- SrCaHf2O6 in Pmc2_1: LMBJ (remark: doubtful) directionally averaged hole effective mass (harmonic mean) 5.115 m₀
- CsKCdO2 in C2/m: PBEsol (remark: doubtful) directionally averaged hole effective mass (harmonic mean) 2.034 m₀
- RbAu3Si in R3m: rSCAN (remark: doubtful: the gap is so narrow that the bands may be inverted) directionally averaged hole effective mass (harmonic mean) 0.242 m₀
- VSbO5 in P4/nmm: BEEF-vdW directionally averaged hole effective mass (harmonic mean) 2.086 m₀
- Hg2SnGeP4 in I-4: LAK directionally averaged hole effective mass (harmonic mean) 0.117 m₀
- Hf2PtS4Se2 in C2/m: rVV10 directionally averaged hole effective mass (harmonic mean) 0.428 m₀
- BaZrV2O8 in P-3m1: r2SCAN (remark: doubtful) directionally averaged hole effective mass (harmonic mean) 2.111 m₀
- Zn4SSeTe2 in I-42m: PBEsol directionally averaged hole effective mass (harmonic mean) 0.211 m₀, Hill-averaged shear modulus GH 26.98 GPa, polycrystalline Young's modulus (Hill) 70.24 GPa, C11 82.74 GPa, C12 47.89 GPa, C13 47.38 GPa
- CsRbS in P4_2/mmc: mBJ directionally averaged hole effective mass (harmonic mean) 2.829 m₀
- Rb2CdBr4 in I4/mmm: PBEsol directionally averaged hole effective mass (harmonic mean) 0.655 m₀, Hill-averaged shear modulus GH 6.71 GPa, polycrystalline Young's modulus (Hill) 17.91 GPa, C11 35.40 GPa, C12 6.46 GPa
- KLaZr2O6 in P4/mmm: PBEsol (remark: doubtful: two programs disagree under PBEsol) directionally averaged hole effective mass (harmonic mean) 1.341 m₀
- RbKNa2MgZn3P4 in Cm: PBEsol (remark: doubtful) directionally averaged hole effective mass (harmonic mean) 0.524 m₀
- NaBrCl2 in P6_3/mmc: mTASK directionally averaged hole effective mass (harmonic mean) 2.396 m₀
- B3PN2 in Cmcm: GFN1-xTB (tight binding) (remark: doubtful: the cells may differ in a second way, such as a distortion that only some of them made, so their differences needn't come from the stated change) directionally averaged hole effective mass (harmonic mean) 0.406 m₀
- Sc2In2GaN5 in R3m: r2SCAN (remark: doubtful) directionally averaged hole effective mass (harmonic mean) 0.472 m₀
- AcLuSe3 in Cmcm: r2SCAN+rVV10 directionally averaged hole effective mass (harmonic mean) 0.432 m₀
- ordered ZnS0.75Te0.25 in Cm: PBEsol (remark: doubtful) directionally averaged hole effective mass (harmonic mean) 0.325 m₀
- LiHgBr3 in C2/m: r2SCAN+D3(BJ) directionally averaged hole effective mass (harmonic mean) 1.150 m₀
- PbCu2SiSe2Te2 in C2: r2SCAN+rVV10 directionally averaged hole effective mass (harmonic mean) 0.905 m₀
- Ba4Ge2SeS7 in P1: HSE06 (remark: doubtful) directionally averaged hole effective mass (harmonic mean) 0.573 m₀
- Bi4TeSO12 in C222: r2SCAN (remark: doubtful: two programs disagree under PBEsol) directionally averaged hole effective mass (harmonic mean) 1.634 m₀
- Ba2Bi2O2Te3 in C2/m: r2SCAN+D3(BJ) directionally averaged hole effective mass (harmonic mean) 0.338 m₀
- CaZrO3 in R3c: LDA (remark: doubtful) directionally averaged hole effective mass (harmonic mean) 1.939 m₀
- Mg2AgAlTe4 in I-42m: PBEsol+D3(BJ) directionally averaged hole effective mass (harmonic mean) 0.366 m₀